DFT results

r2SCAN+rVV10 run on clean (111) surface of platinum, reaction [C4H9O3P]H* + Hf(NMe2)4 → [C4H9O3P]Hf(NMe2)3* + HNMe2 (Hf(NMe2)4 = tetrakis(dimethylamido)hafnium) at a full inhibitor layer of butylphosphonic acid (bound by BuPO3H2 → PC4H10O3* + ½ H2; 4.8 per nm²), surface cell area 1.67 nm² (remark: not checked against measurements; a chelated product may be lower) finished: adsorbed-product state energy with respect to the isolated reactants = -2.75 eV, overall reaction energy, separated reactants to separated products = -2.05 eV
transition-state theory on r2SCAN+rVV10 run on bare cubic TaN(100), distorted, Mo(C6H6)2 adsorbed, 1.54 nm² cell (remark: not checked against measurements; a lower, reacted state exists; a structure isn't fully relaxed; the ideal slab's distortion is peculiar to this cell) finished: activation energy for molecular desorption from the Arrhenius equation at 250 °C = 1.12 eV, log10 of the prefactor of molecular desorption in s⁻¹ at 250 °C = 16.6, log10 of the rate coefficient for molecular desorption in s⁻¹ at 150 °C = 3.2, log10 of the rate coefficient for molecular desorption in s⁻¹ at 250 °C = 5.8, log10 of the rate coefficient for molecular desorption in s⁻¹ at 350 °C = 7.5, log10 of the rate coefficient for molecular desorption in s⁻¹ at 450 °C = 8.7